Simulation summary

Mo2WO9 [P-3m1] by LAK (remark: doubtful: it includes the strain energy of another functional's geometry) -> energy of mixing from WO3 and MoO3 in the Pm-3m structure 1.285 meV/atom